First-principles data

An O atom (bonded to 2 In and 1 Ga at 1.82 to 2.24 Å) in underdense amorphous InGaZnO4 of density 4.75 g/cm³ (sample 3, generated by quenching, no defect introduced) was studied in r²SCAN (remark: such values missed their lab check; a learned potential made the glass; the sign means little, as η is near 1), where its quadrupole coupling C_Q of ¹⁷O equals 4.74 MHz and its field-gradient asymmetry η equals 0.92.

w-GaN:In with In at 25% of cation sites (fully relaxed, one Ga36In12N48 SQS, uniform switching through the layered hexagonal (P6_3/mmc) structure) was studied in r²SCAN+rVV10 (remark: this method missed its lab check; real films switch at far lower fields), where its intrinsic coercive field from the path's steepest slope (forward) equals 37.2 MV/cm and its intrinsic coercive field from the path's steepest slope (backward) equals 36.8 MV/cm.

the polar Pca2₁ phase of Hf0.5Zr0.5O2 with 3.12 cat.% Pb and compensating vacancies on 1.56% of O sites (cell and ions relaxed to zero stress, single Zr16Hf15PbO63 SQS cell) was studied in HSE (remark: not checked against measurements), where its mean optical permittivity equals 4.61.

the gas-phase dissociative ionization e⁻ + Ta(NtBu)(NMe2)2 → Ta(NMe2)2 + NtBu⁺ (rearranged) + 2 e⁻ was studied in B2GP-PLYP-D3(BJ)//ωB97X-D3(BJ) (remark: not checked against measurements), where its thermochemical threshold energy at 0 K equals 12.17 eV.

A Zn atom (bonded to 4 O; 2.58 Å from the defect) at interstitial H (charge +1; as a hydroxyl; nearest metals Ga at 2.4 Å, Ga at 2.5 Å, Ga at 2.5 Å, Zn at 2.6 Å and Zn at 2.7 Å) in a-Ga-Zn-O (cation ratio Ga:Zn = 1:1) was studied in r²SCAN (remark: such values missed their lab check; a learned potential made the glass), where its quadrupole coupling C_Q of ⁶⁷Zn equals 17.1 MHz and its field-gradient asymmetry η equals 0.68.

the gas-phase reaction BiMe2(CF3) → BiMe2 + CF3 was studied in ωB97M-V//PBE0-D3(BJ) (remark: not checked against measurements), where its bond dissociation enthalpy at 298 K equals 227.5 kJ/mol, its Gibbs energy of reaction at 298 K and 1 bar equals 176 kJ/mol, its Gibbs energy of reaction at 500 K and 1 bar equals 141 kJ/mol and its Gibbs energy of reaction at 700 K and 1 bar equals 106 kJ/mol.

A vacant O site complexed with In substituting for Hf in monoclinic HfO2 (O site (3 × Hf, 2.04–2.14 Å), q = +1) was studied in r²SCAN, where its Bader charge of O (mean over 3 atoms 3.1 Å from the defect's centre) equals -1.32 e, its Bader charge of O (mean over 2 atoms 3.2 Å from the defect's centre) equals -1.36 e, its Bader charge of Hf (one atom 3.2 Å from the defect's centre) equals 2.61 e, its Bader charge of O (one atom 3.3 Å from the defect's centre) equals -1.36 e, its Bader charge of O (one atom 4.1 Å from the defect's centre) equals -1.36 e and its Bader charge of Hf (one atom 4.4 Å from the defect's centre) equals 2.66 e.

TiO2 in its rutile form ((001) epilayer with 0% biaxial strain, sp. gr. P42/mnm) was studied in r²SCAN+rVV10 (remark: not checked against measurements), where its mean bond length of Ti equals 1.954 Å, its shortest bond of Ti equals 1.945 Å, its effective coordination number of Ti equals 6, its largest displacement of Ti from its ideal site equals 0.00 Å and its largest displacement of O from its ideal site equals 0.00 Å.

Within PBEsol (partly with r²SCAN force constants) + T-matrix and Boltzmann transport, Sb substituting for B in c-BN (with 1 × 10²⁰ cm⁻³ of charge-neutral defects) (remark: the same calculation in r2SCAN missed its lab check; from a small supercell, whose images affect the defect strongly) is found to have a lattice thermal conductivity at 300 K (free paths limited by boundaries to 20 nm) of 50.1 W/(m K), a lattice thermal conductivity at 300 K (free paths limited by boundaries to 100 nm) of 102 W/(m K) and a lattice thermal conductivity at 300 K (free paths limited by boundaries to 1000 nm) of 150 W/(m K).

Within r²SCAN, an O atom (bonded to 4 Zn; 3.47 Å from the defect) at an O vacancy (charge 0; the missing O was bonded to 1 Ga and 3 Zn; nearest metals Zn at 1.3 Å, Zn at 1.6 Å, Zn at 1.8 Å, Ga at 2.3 Å and Zn at 3.3 Å) in a-Ga-Zn-O (cation ratio Ga:Zn = 1:5) (remark: not checked against measurements; a learned potential made the glass; with the core hole its sign may differ) is found to have an initial-state O 1s binding-energy shift (relative to its element's mean in the defect-free film) of -0.17 eV and an initial-state O 1s binding-energy shift (relative to the same atom without the defect) of -0.12 eV.

Within optB88-vdW//rev-vdW-DF2, the reaction HCOOH* → HCO* + OH* on Ru(0001) precovered with 1.9 (Cp) per nm² (in-plane cell area 1.59 nm²) (remark: the same calculation in rev-vdW-DF2 missed its lab check on clean surfaces' barriers; any barrier to entering the layer is left out; a reactant or product has no intact minimum) is found to have an energy of the transition state relative to the gas-phase reactant of -0.74 eV.

the ligand exchange [Ti(OH)4(H2O)2] + C6H5NO2 → [Ti(C6H4NO2)(OH)3(H2O)] + 2 H2O in water (ligand, in any protonation state: picolinate) was studied in PBE0-D3(BJ)/SMD//B3LYP-D4 with 12 explicit outer waters (remark: not checked against measurements, and ωB97M-V/SMD's mean absolute error on binding constants is 1.8 log units), where its log10 of the equilibrium constant at 25 °C equals 11.0.

C substituting for O in β-Ga2O3 (C2/m, monoclinic) (on O bonded to 3 Ga at 1.91 Å on average, magnetization 0 μB per cell at charge +2 and 1 μB per cell at charge +1, not the lowest-energy form at charge +1) was studied in HISS (remark: one charge is never the lowest (negative U); the host also self-traps holes; such values missed their lab check), where its emission width at 0 K (hole capture at charge +1) equals 0.60 eV.

A Cu interstitial complexed with Al substituting for Si in alpha-quartz SiO2 (charge +1, spin 1/2, about C1 symmetry, nucleus: Cu with 3 O at 1.86 to 1.99 Å, part of the defect and with the most spin) was studied in PBEsol on HSE06 geometries (remark: not checked against measurements), where its quadrupole coupling eQVzz/h of ⁶³Cu equals 52.5 MHz.

Within rev-vdW-DF2, substitutional Si on the S site in freestanding 1T-SnS2 monolayer (remark: such values missed their lab check) is found to have a transition level above valence band (-1/-2) of 2.04 eV, a transition level below conduction band (-1/-2) of -0.55 eV and a transition level relative to the vacuum level (-1/-2) of -4.91 eV.

Within PBEsol ΔSCF on r²SCAN+rVV10 geometries, an S atom (bonded to 4 Mo of the surface) of reacted H2S (split into S (on Mo) and 2 × H (on Mo)) on bare Mo(110) (coverage 0.89 per nm²) (remark: not checked against measurements; other products may be lower) is found to have a core-level S 2p3/2 binding-energy shift (relative to S bonded to 2 H in gaseous H2S, after adding the adsorbate-free surface's work function) of -3.65 eV.